DFT results

Compound  Symmetry  Case  Theory  E_vac − E_VBM [eV]  experiment
wurtzite gallium(III) phosphide (10-10) surface  P63mc  13.2 Å film  PBE  5.19  GaP (F-43m): ionisation energy = 5.83 eV (photothreshold)
gallium(III) arsenide (110) surface  -  4.1 Å film  PBE  5.22  ionisation energy = 5.47 eV (single crystal, (110) face, cleaved surface, photoelectric yield spectra)